Pb2Tl5Pd(001) surface in No. 87; RPBE (remark: relaxed again to a volume 12% larger than its try's); DFT (RPBE) adsorption energy for H*: 0.46 eV